First-principles data

Crystal & System & Functional & Remark & Core-level Co 2p3/2 binding energy (from the Fermi level, calibrated to one measured line) [eV] \\
\hline
bare Co(0001) & surface Co atom (bonded to 9 Co, and to Cl of the adsorbate; level with the adsorbate-free surface's top heavy atom; one of 6 alike) beside reacted SOCl2 (split into S (on Co), O (on Co) and 2 × Cl (on Co)), coverage 1.19 per nm² & r²SCAN ΔSCF on r²SCAN+rVV10 geometries & its calibration, in a metal, may not carry over; other products may be lower; about the mean of a spin-split line & 778.26 \\
CoSi$_{2}$(111) (bare, Si-Co-Si termination) & surface Co atom (bonded to 7 Si, and to I and Ti of the adsorbate; 0.4 Å below the adsorbate-free surface's top heavy atom; one of 2 alike) beside reacted TiI4 (split into I3Ti (on Co and Si) and I (on Co and Si)), adsorbed at a surface density of 0.91 × 10¹⁴ per cm² & r²SCAN ΔSCF on r²SCAN+rVV10 geometries & its lab check passed, but had no case like this; its calibration, in a metal, may not carry over; other products may be lower & 778.43 \\